H/β-Si₃N₄(0001) (reconstructed, no other adsorbates, H coverage 9.3 nm⁻²) (1.50 nm^2 surface supercell) was studied in HSE06//r2SCAN+rVV10 (remark: a rebuilt layer, which a real surface needn't reach), where its ΔE_vac vs. the unmodified surface (referenced to the potential deep in the slab) equals -1.18 eV.
The reaction Ge-S + H2S → Ge-SH + H-S of one molecule with one Ge-S bond in amorphous GeS₂ network (one bond chosen as representative, 2.26 Å long, coordination 4 S at the attacked Ge and 2 Ge at the leaving S, angle at that S 82°) was studied in r2SCAN on r2SCAN+rVV10 geometries (remark: barely checked against measurements; a learned potential made the glass; probably about 0.2 eV too low, to judge by coupled cluster on molecules), where its TS energy (relative to the isolated molecule and bare glass) equals 1.55 eV and its E_TS − E(lowest state of the molecule beside the bond) equals 0.48 eV.
Interstitial H in cubic BAs [F-43m] (net spin 1 μB at charge 0 and 0 μB at charge -1, in a metastable form at charge -1) was studied in DD-r2SCAN, where its mass-weighted displacement ΔQ between charge states 0 and -1 equals 1.70 amu^½ Å and its maximum atomic displacement between charge states 0 and -1 equals 0.19 Å.
a single Co adatom at a close-packed step on vicinal Ag(100) was studied in r2SCAN+rVV10 (remark: this method missed its lab check on barriers), where its hopping activation energy on the upper side of the step, on the terrace equals 0.659 eV, its barrier to adatom hopping along the ascending step edge, on the lower terrace side equals 0.432 eV, its step-edge crossing barrier for a downward hop, referenced to the adatom at the upper edge equals 0.901 eV, its step-edge (Ehrlich–Schwoebel) barrier for interlayer hopping, descent saddle minus terrace saddle equals 0.305 eV, its E_a for step descent by exchange (initial state at the upper step edge) equals 0.322 eV and its ΔE_ES for the exchange mechanism, E_TS(descent) − E_TS(terrace) equals -0.274 eV.